rhombohedral In<sub>4</sub>Ga<sub>3</sub>As<sub>6</sub>Sb (R3m, rhombohedral), neutral missing indium atom (site 4 of 4), 42-atom simulation cell, with respect to the elemental phases / r2SCAN (remark: doubtful) / defect formation enthalpy ΔH<sub>f</sub> 3.52 eV
Cd2Hg3ZnSe6 (P3m1), neutral Li interstitial, 36-atom cell, from the pure elements / PBEsol (remark: doubtful) / defect formation enthalpy ΔH<sub>f</sub> -0.75 eV
ZrTa3V8 (P3m1), neutral V vacancy (site 1 of 4), 36-atom cell, from the pure elements / SevenNet-l3i5 (machine-learned potential) / defect formation enthalpy ΔH<sub>f</sub> 2.08 eV
CaCu7O12 (Im-3), neutral Cu vacancy (6-fold site), 40-atom cell, from the pure elements / PET-OMAD-S (machine-learned potential) / defect formation enthalpy ΔH<sub>f</sub> 4.18 eV
tetragonal IrCu<sub>7</sub> (P4/mmm, tetragonal), neutral missing copper atom (site 3 of 4), 32-atom cell, Cu-rich growth conditions / PET-OMat-S (machine-learned potential) / defect formation enthalpy ΔH<sub>f</sub> 1.31 eV
tetragonal Y<sub>2</sub>Ni<sub>4</sub>AlSi<sub>3</sub> (P-4m2, tetragonal), neutral aluminum antisite on the silicon site (4-fold site), 30-atom simulation cell, with respect to the elemental phases / r2SCAN+SOC (remark: doubtful: it includes the strain energy of another functional's geometry) / defect formation enthalpy ΔH<sub>f</sub> 0.55 eV
rhombohedral RbLi2YCl6 (R-3, no. 148), V_{Y} (q = 0) defect, 40-atom cell, from the pure elements / PBEsol / defect formation enthalpy ΔH<sub>f</sub> 13.06 eV
Ag3Al5 (P2/m), neutral Ag-on-Al antisite (next to 4 Ag and 8 Al), 32-atom cell, Ag-rich / HSE06 (remark: doubtful: it includes the strain energy of another functional's geometry) / defect formation enthalpy ΔH<sub>f</sub> 0.02 eV
orthorhombic Ca<sub>4</sub>Al<sub>3</sub>Si (Pmm2, orthorhombic), neutral missing calcium atom (next to 3 Al and 4 Si), 32-atom simulation cell, with respect to the elemental phases / r2SCAN / defect formation enthalpy ΔH<sub>f</sub> 2.66 eV
tetragonal HfTiIr<sub>4</sub>Zn<sub>2</sub> (P4/mmm, tetragonal), neutral missing hafnium atom, 32-atom simulation cell, with respect to the elemental phases / TM (remark: doubtful: it includes the strain energy of another functional's geometry) / defect formation enthalpy ΔH<sub>f</sub> 5.62 eV
orthorhombic LaAuS<sub>2</sub> (Pbcm, orthorhombic), neutral copper interstitial, 32-atom simulation cell, with respect to the elemental phases / PBEsol / defect formation enthalpy ΔH<sub>f</sub> 1.41 eV
tetragonal UAuSb<sub>2</sub> (P4/nmm, tetragonal), neutral missing uranium atom, 32-atom simulation cell, with respect to the elemental phases / rVV10 (remark: doubtful: it includes the strain energy of another functional's geometry) / defect formation enthalpy ΔH<sub>f</sub> 1.51 eV
monoclinic Ga<sub>4</sub>Al<sub>3</sub>N<sub>5</sub>P<sub>2</sub> (Cm, monoclinic), neutral missing aluminum atom (site 1 of 3), 28-atom simulation cell, with respect to the elemental phases / HSE06 (remark: doubtful: it includes the strain energy of another functional's geometry) / defect formation enthalpy ΔH<sub>f</sub> 4.20 eV
rhombohedral In<sub>4</sub>P<sub>3</sub>Sb (R3m, rhombohedral), neutral missing antimony atom, 32-atom simulation cell, with respect to the elemental phases / mBEEF (remark: doubtful: it includes the strain energy of another functional's geometry) / defect formation enthalpy ΔH<sub>f</sub> 1.71 eV
tetragonal ScZr<sub>12</sub>Al<sub>3</sub> (P4/mmm, tetragonal), neutral aluminum antisite on the zirconium site (site 2 of 5), 32-atom simulation cell, with respect to the elemental phases / PBEsol / defect formation enthalpy ΔH<sub>f</sub> -0.39 eV
rhombohedral V<sub>2</sub>NbTa<sub>2</sub>C<sub>5</sub> (R3m, rhombohedral), neutral niobium antisite on the tantalum site (site 2 of 2), 40-atom simulation cell, with respect to the elemental phases / r2SCAN+SOC / defect formation enthalpy ΔH<sub>f</sub> 0.07 eV